β-Si3N4 in P63/m, Ag on Si's site, charge 0, spin 3/2, about Cs symmetry, nucleus: Si with 4 N at 1.72 to 1.73 Å, 1.73 Å from the atom with the most spin, the lower in axial coupling's size of 2 such by HSE06 (remark: the isotropic part lacks core polarization) -> smallest-magnitude principal value of the ²⁹Si hyperfine tensor 6.64 MHz, middle principal silicon-29 HFC value by magnitude 7.65 MHz, largest-magnitude principal component of A(²⁹Si) 8.20 MHz
3C-SiC in F-43m, Fe on Si's site, 3C polytype, charge +2, spin 1, about Td symmetry, nucleus: Si with 4 C at 1.88 to 1.89 Å, 4.37 Å from the atom with the most spin, mean of 6 alike by HSE06 (remark: may be spin-contaminated; the isotropic part lacks core polarization) -> smallest-magnitude principal value of the ²⁹Si hyperfine tensor -0.51 MHz, middle principal silicon-29 HFC value by magnitude -0.53 MHz, largest-magnitude principal component of A(²⁹Si) -1.27 MHz
silicon, Pt substitutional complexed with a Na interstitial defect, charge 0, spin 1/2, about C1 symmetry, nucleus: Si with 4 Si at 2.35 to 2.50 Å and 1 Na at 2.74 Å, 3.89 Å from the atom with the most spin by HSE06 (remark: the ground state is unsure; the isotropic part lacks core polarization) -> smallest-magnitude principal value of the ²⁹Si hyperfine tensor -24.2 MHz, middle principal silicon-29 HFC value by magnitude -25.4 MHz, largest-magnitude principal component of A(²⁹Si) -36.5 MHz